DFT results

r2SCAN predicts that TaN (tantalum mononitride) (P-6m2) (WC structure, under uniaxial tensile stress along [10-10]) has a distance between the Ta-N neighbours that the load stretches most (at 0% tensile strain) of 2.226 Å, a distance between the Ta-N neighbours that the load stretches most (at 1% tensile strain) of 2.236 Å, a distance between the Ta-N neighbours that the load stretches most (at 2.5% tensile strain) of 2.254 Å, a distance between the Ta-N neighbours that the load stretches most (at 5% tensile strain) of 2.284 Å, a distance between the Ta-N neighbours that the load stretches most (at 7.5% tensile strain) of 2.318 Å and a distance between the Ta-N neighbours that the load stretches most (at 10% tensile strain) of 2.356 Å.